{"compound": "B1 hafnium nitride", "system": "(001) surface, 20.4-Å-thick slab", "method": "PBE", "surface energy γ [J m-2]": 1.45}
{"compound": "zinc-blende CdS", "space_group": "F-43m", "system": "(110) surface, 6.2 Å film", "method": "PBE+D3", "surface energy γ [J m-2]": 0.65}
{"compound": "wurtzite zinc oxide", "system": "(10-10) surface, 11.2-Å-thick slab", "method": "PET-OMat-S+D3(BJ) (machine-learned potential)", "surface energy γ [J m-2]": 1.17}
{"compound": "LiSr2Ge3", "space_group": "Pnnm", "system": "(010) surface, 5.9-Å-thick slab", "method": "PBE", "remark": "doubtful: it includes the strain energy of another functional's geometry", "surface energy γ [J m-2]": 0.44}
{"compound": "NaSnP", "space_group": "P63mc", "system": "(11-20) surface, 9.8-Å-thick slab", "method": "PET-OMat-S (machine-learned potential)", "surface energy γ [J m-2]": 0.54}
{"compound": "HfCoNiSi2", "space_group": "I-4m2", "system": "(100) surface, 5.6-Å-thick slab", "method": "PBE", "surface energy γ [J m-2]": 2.33}
{"compound": "FeCoB2", "space_group": "Pmc21", "system": "(010) surface, 3.9-Å-thick slab", "method": "PBEsol", "surface energy γ [J m-2]": 3.34}
{"compound": "alpha-nickel(II) sulfide", "system": "(11-20) surface, 3.4-Å-thick slab", "method": "r2SCAN", "surface energy γ [J m-2]": 0.18}
{"compound": "corundum-type In2O3", "space_group": "R-3c", "system": "(0001) surface, 4.8 Å film", "method": "SevenNet-0+D3(BJ) (machine-learned potential)", "surface energy γ [J m-2]": 1.31}
{"compound": "Ni2GaAl2", "space_group": "P3m1", "system": "(11-20) surface, 8.0-Å-thick slab", "method": "PBE", "remark": "doubtful: it includes the strain energy of another functional's geometry", "surface energy γ [J m-2]": 1.51}
{"compound": "RuCuAl2", "space_group": "P4/mmm", "system": "(110) surface, 8.7-Å-thick slab", "method": "PBE", "surface energy γ [J m-2]": 1.58}
{"compound": "LaYO3 (lanthanum yttrium oxide)", "space_group": "P3m1", "system": "(11-20) surface, 7.6-Å-thick slab", "method": "PBEsol", "surface energy γ [J m-2]": 1.15}
{"compound": "AgAl", "space_group": "P2/m", "system": "(100) surface, 13.5-Å-thick slab", "method": "PBE", "surface energy γ [J m-2]": 0.87}
{"compound": "B1 magnesium oxide", "system": "(001) surface, 8.5-Å-thick slab", "method": "PBE", "surface energy γ [J m-2]": 0.88, "measured": "surface energy = 1.2 J/m² (rock-salt, (001) face)"}
{"compound": "CaCo2As2", "space_group": "I4/mmm", "system": "(101) surface, 7.4-Å-thick slab", "method": "PET-OMat-S (machine-learned potential)", "surface energy γ [J m-2]": 0.86}
{"compound": "Hf2TiN3", "space_group": "Immm", "system": "(001) surface, 14.0-Å-thick slab", "method": "MACE-MPA-0 (machine-learned potential)", "surface energy γ [J m-2]": 2.46}
{"compound": "InSc2N3", "space_group": "P3m1", "system": "(11-20) surface, 5.2-Å-thick slab", "method": "PBE", "remark": "doubtful: it includes the strain energy of another functional's geometry", "surface energy γ [J m-2]": 1.57}
{"compound": "La2BiO2", "space_group": "I4/mmm", "system": "(101) surface, 11.6 Å film", "method": "r2SCAN", "remark": "doubtful: it includes the strain energy of another functional's geometry", "surface energy γ [J m-2]": 0.83}
{"compound": "PbSnTe2", "space_group": "P4/mmm", "system": "(110) surface, 9.7-Å-thick slab", "method": "PBE", "remark": "doubtful", "surface energy γ [J m-2]": 0.12}
{"compound": "BaLaGaO4", "space_group": "I4mm", "system": "(100) surface, 7.9-Å-thick slab", "method": "optB88-vdW", "remark": "doubtful: it includes the strain energy of another functional's geometry", "surface energy γ [J m-2]": 1.18}
{"compound": "PtCu2", "space_group": "P21/m", "system": "(100) surface, 8.9 Å film", "method": "WC", "remark": "doubtful: it includes the strain energy of another functional's geometry", "surface energy γ [J m-2]": 2.00}
{"compound": "rutile vanadium dioxide", "space_group": "P42/mnm", "system": "(100) surface, 9.2-Å-thick slab", "method": "PET-OMat-S (machine-learned potential)", "surface energy γ [J m-2]": 1.03}
{"compound": "wolframite indium tantalate", "system": "(001) surface, 7.8-Å-thick slab", "method": "r²SCAN+rVV10", "surface energy γ [J m-2]": 1.79}
{"compound": "In2PSb", "space_group": "P3m1", "system": "(11-20) surface, 4.4-Å-thick slab", "method": "PET-OMat-S (machine-learned potential)", "surface energy γ [J m-2]": 0.29}
{"compound": "PbSnSTe", "space_group": "R3m", "system": "(11-20) surface, 8.6-Å-thick slab", "method": "PBEsol", "surface energy γ [J m-2]": 0.30}
{"compound": "CdSiBi2", "space_group": "I-42d", "system": "(110) surface, 11.5-Å-thick slab", "method": "PET-OMat-S+D3(BJ) (machine-learned potential)", "surface energy γ [J m-2]": 0.43}
{"compound": "Ga3NAs2", "space_group": "P3m1", "system": "(11-20) surface, 5.6-Å-thick slab", "method": "MS2", "remark": "doubtful: it includes the strain energy of another functional's geometry", "surface energy γ [J m-2]": 0.50}
{"compound": "antifluorite magnesium germanide", "space_group": "Fm-3m", "system": "(111) surface, 14.7-Å-thick slab", "method": "MACE-MPA-0 (machine-learned potential)", "surface energy γ [J m-2]": 0.66}
{"compound": "bcc indium", "system": "(110) surface, 16.2-Å-thick slab", "method": "PBEsol", "remark": "doubtful: it includes the strain energy of another functional's geometry", "surface energy γ [J m-2]": 0.46, "measured": "In (phase not stated): mean surface energy = 0.674 J/m² (high temperature, printed temperature unit doubtful)"}
{"compound": "Na2LiN3O6", "space_group": "Imm2", "system": "(010) surface, 15.4 Å film", "method": "PBE+D4", "remark": "doubtful: it includes the strain energy of another functional's geometry", "surface energy γ [J m-2]": 0.26}
{"compound": "Ni2In3", "space_group": "P-3m1", "system": "(10-10) surface, 3.8 Å film", "method": "LDA", "surface energy γ [J m-2]": 1.69}
{"compound": "Al4GeO8", "space_group": "C2/m", "system": "(001) surface, 7.6-Å-thick slab", "method": "rigid-ion Morse (force field)", "surface energy γ [J m-2]": 2.21}